Computed values

| crystal | symmetry | method | remark | formation enthalpy [eV atom⁻¹] |
|---|---|---|---|---|
| TaNi2Cu | I-4m2 | DFT (LDA) | - | -0.18 |
| ScTa₂Ga₄ | I4/mmm | MACE-MPA-0 (machine-learned potential) | - | -0.35 |
| KGeAs | P3m1 | SCAN+rVV10 | - | -0.37 |
| CdLa₂ | Cmcm | PET-MAD-S 1.6 (machine-learned potential) | doubtful: it relaxed to a cell whose proportions differ from the given one's by over 8% | -0.25 |
| CdHgZn2Te4 | Cm | DFT (LDA) | - | -0.31 |
| BeZnSi₂Sb₄ | I4̄ | DFT-PBEsol | - | 0.08 |
| ScAgO | P4/nmm | MACE-MPA-0 (machine-learned potential) | - | -2.02 |
| CsSnI3 | I4/mcm | rSCAN | doubtful: it includes the strain energy of another functional's geometry | -1.17 |
| Cr₆S | P3̄1m | DFT-PBEsol | - | 0.30 |
| Ir₂PdIn₂Ga | I4mm | DFT-HSE06 | - | -0.45 |
| Cs₂Sn₂Br₅Cl | Pmc2₁ | r2SCAN+D3(BJ) | doubtful: it includes the strain energy of another functional's geometry | -1.56 |
| Ca3In2As4 | C2/m | SOGGA11 | - | -0.89 |
| MgLu₂SiO₆ | R3̄ | r2SCAN+D3(BJ)-ATM | doubtful: it includes the strain energy of another functional's geometry | -3.43 |
| matlockite-type PbFBr | - | DFT-r2SCAN | - | -1.93 |
| Ta₂VSi₂C₅ | P3m1 | r2SCAN+SOC | - | -0.10 |
| CSi₁₁ | Pmm2 | DFT (LDA) | - | 0.11 |
| ZrSSe | P6₃mc | rev-vdW-DF2 | - | -1.55 |
| HfZrCSi | Pmn2₁ | PET-MAD-S 1.6 (machine-learned potential) | - | -0.59 |
| Ta₂ZnGa₃ | R3̄m | DFT-PBEsol | - | -0.15 |
| TiRhIr2Al8 | P4/mmm | DFT-PBEsol | - | -0.46 |
| SrYPt₂Zn₂ | P3̄m1 | DFT-PBEsol | - | -0.78 |
| Mg₂PbSnSe₄ | Pmm2 | r2SCAN+rVV10 | - | -0.96 |
| Ti2Mn2Ru | R-3m | SCAN+rVV10 | doubtful | -0.22 |
| Ti₆AgTe₂ | P6̄2m | SCAN | - | -0.33 |